First-principles data

We ran DFT-PBEsol on a neutral indium-site vacancy (V(In)) (site 1 of 6) in In6PAs5 (space group P3m1, trigonal) (simulation box of 36 atoms) and found that its net spin magnetization integrated over the cell is 0.997 Bohr magnetons and its maximum site-projected spin moment is 0.142 Bohr magnetons. We ran hybrid DFT (HSE06) on antimony replacing selenium (Sb(Se)) in BeCdSeTe (space group P3m1, trigonal) (dopant: Sb, 11.1%) and found that its net spin magnetization integrated over the cell is 1 Bohr magnetons and its maximum site-projected spin moment is 0.245 Bohr magnetons. When nitrogen replacing oxygen (N(O)) in BaSrMgTeO6 (space group F-43m, cubic) (dopant: N, 16.7%) is calculated with DFT (r2SCAN), the net spin magnetization integrated over the cell is 1 Bohr magnetons and the maximum site-projected spin moment is 0.302 Bohr magnetons. We ran DFT-PBE on a neutral Sc vacancy in YScInN3 (space group Pmmm) (24-atom cell) (remark: doubtful) and found that its net spin magnetization integrated over the cell is 0.905 Bohr magnetons.